Computed values

At the r2SCAN ΔSCF on r2SCAN+rVV10 geometries level, a surface Al atom (bonded to 3 O, and to Cl of the adsorbate; 0.4 Å above the adsorbate-free surface's top heavy atom; one of 3 alike) beside intact adsorbed HfCl4 on pristine (0001) facet of α-phase Al<sub>2</sub>O<sub>3</sub> (coverage 0.73 per nm²) (remark: its lab check passed, but had no case like this; its calibration, in a metal, may not carry over; at best metastable, as a reacted form is lower) shows a core-level Al 2p3/2 binding energy (from the vacuum level of the adsorbate-free surface, calibrated to one measured line) of 79.11 eV.